Simulation summary

NbO-type tungsten mononitride (110) (9.6 Å film) was studied in r2SCAN+SOC, where its DOS within ~0.2 eV of EF equals 0.410 states/eV per atom.
Within PET-MAD-S 1.6 (machine-learned potential), Zr3Pt2AuAl3 (10-10) (#189) (11.8 Å film) is found to have a specific surface energy of 2.11 J m-2.
Within optB88-vdW, Y5Ga3Ge (Cm) (remark: doubtful: it includes the strain energy of another functional's geometry) is found to have a ΔH_mix relative to Y5Ga4 (C2/m) and Y5Ge4 (C2/m) of -5.308 meV/atom.
Na2Ti6O13 (C2/m) was studied in DFT-r2SCAN, where its unit-cell parameter a equals 15.10 angstrom, its lattice constant b equals 3.727 angstrom and its lattice parameter c equals 9.204 angstrom.
Within DFT-PBEsol, Ti2Co2Cu (100) (#127) (10.0 Å film) is found to have a specific surface energy of 2.42 J m-2.
PdGeS2Te (#12) was studied in GLLB-SC (remark: doubtful), where its directional harmonic mean hole mass ⟨1/mh*⟩⁻¹ equals 0.776 m_0.
A neutral Ti antisite on the Sr site in SrPbTi2O6 (#12) (40-atom cell) was studied in DFT-r2SCAN, where its total magnetic moment per cell equals 1.99 Bohr magnetons and its maximum local spin moment equals 0.520 Bohr magnetons.
Within DFT-r2SCAN, Sn3Ge2 (#5) is found to have a unit-cell parameter a of 6.216 angstrom, a lattice constant b of 31.16 angstrom and a lattice parameter c of 4.395 angstrom.
CaLaPTe (#160) was studied in SevenNet-0 (machine-learned potential), where its lowest optical phonon frequency at Γ (imaginary shown as negative) equals 82.12 cm-1.
Within DFT (LDA), Nb10Sn7 (#162) is found to have a DOS within ~0.4 eV of EF of 0.667 states/eV per atom.
CaPd3Si2 (#44) was studied in TM, where its DOS within ~0.4 eV of EF equals 0.364 states/eV per atom.
An Au dopant on an Ag site (13-fold site) in AgCu2 (#12) (1 in 12) was studied in DFT-PBEsol, where its DOS within ~0.4 eV of EF equals 0.301 states/eV per atom.
Within DFT-PBEsol, Mg4SnSb (101) (#123) (3.9 Å film) is found to have a workfunction of 2.96 eV.
The (11-20) surface of VS (P-6m2) (7.8 Å film) was studied in MACE-MPA-0 (machine-learned potential), where its specific surface energy equals 0.96 J m-2.
Ti3PdAl2 (#65) was studied in DFT-PBEsol, where its DOS within ~0.4 eV of EF equals 0.992 states/eV per atom.
A Se dopant on a S site (next to 5 Cd and 1 Sn) in Cd3SnS4 (#123) (1 in 16) was studied in DFT-r2SCAN, where its ΔE_sub equals 0.15 eV.
CsAgBr2Cl (#139) was studied in DFT-r2SCAN, where its unit-cell parameter a equals 7.585 angstrom and its lattice parameter c equals 11.00 angstrom.
Within MS-B86bl, a Re dopant on a Cu site in B2 PdCu (1 in 16) (remark: doubtful: it includes the strain energy of another functional's geometry) is found to have a ΔE_sub of 0.92 eV.
A neutral Al monovacancy (next to 6 Al, 2 Ga and 4 Zn) in Zn2Ga2Al3 (#2) (28-atom cell) was studied in DFT-PBEsol, where its mean outward relaxation of the nearest neighbours around the defect equals -0.080 angstrom and its largest displacement magnitude among host-lattice atoms equals 0.207 angstrom.
A neutral Cu antisite on the Sn site (site 2 of 3) in Ni2Au3CuSn6 (#164) (36-atom cell, from the pure elements) was studied in DFT-PBEsol, where its E_form equals 1.38 eV.
InAu2Sb (100) (#59) (8.7 Å film) was studied in DFT-PBEsol, where its mean nearest-neighbor separation equals 2.753 angstrom, its film thickness measured between the outermost atomic centers equals 6.612 angstrom and its minimum nearest-neighbour distance equals 2.698 angstrom.
Within DFT-HSE06, a Sn dopant on a Sb site (site 2 of 3) in Ge2BiSb3Te8 (#8) (1 in 9) is found to have a calculated largest energy gap near the Fermi level of 0.283 eV and a calculated E_gap (HOMO-LUMO) of 0.000 eV.
Within DFT-PBEsol, CeLuGa2O6 (#155) is found to have a DOS within ~0.4 eV of EF of 0.706 states/eV per atom, a spin polarisation in the vicinity of the Fermi level of 89.85 % and a maximum local spin moment of 0.963 Bohr magnetons.
Within optB86b-vdW, Ta2WMoS8 (#156) is found to have a DOS within ~0.4 eV of EF of 0.331 states/eV per atom.
A Ga dopant on an In site (site 1 of 6) in AgIn6Au5Sn3 (#1) (1 in 12) was studied in DFT (LDA) (remark: doubtful: it includes the strain energy of another functional's geometry), where its ΔE_sub equals 0.18 eV.
Within DFT-PBEsol, Mg2Sc2Co (110) (#139) (8.8 Å film) (remark: doubtful) is found to have a DOS within ~0.2 eV of EF of 0.679 states/eV per atom.
A neutral Al antisite on the Mn site (next to 8 Al and 6 Mn) in Mn3FeAl4 (#123) (32-atom cell, from the pure elements) was studied in MS-B86bl (remark: doubtful: it includes the strain energy of another functional's geometry), where its E_form equals 1.04 eV.
Zr3Ti2S10 (#12) was studied in r2SCAN+D3(BJ), where its directional harmonic mean hole mass ⟨1/mh*⟩⁻¹ equals 0.739 m_0, its Voigt–Reuss–Hill shear modulus equals 26.76 GPa, its Young's modulus E in the Hill approximation equals 65.46 GPa and its ν (Hill average) equals 0.223.
Ta2VO6 (#8) was studied in DFT-r2SCAN, where its maximum local spin moment equals 2.403 Bohr magnetons.
Within DFT-r2SCAN, TiNiCu2 (001) (#129) (10.4 Å film) is found to have a specific surface energy of 2.26 J m-2.
A neutral Pd monovacancy (site 4 of 4) in YNb2Pd9 (#139) (24-atom cell, from the pure elements) was studied in r2SCAN+D3(BJ)-ATM, where its E_form equals 2.07 eV.
A neutral Co vacancy in Mg2Ir5CoB2 (P4/mbm) (40-atom cell, from the pure elements) was studied in MACE-MPA-0 (machine-learned potential), where its E_form equals 1.11 eV.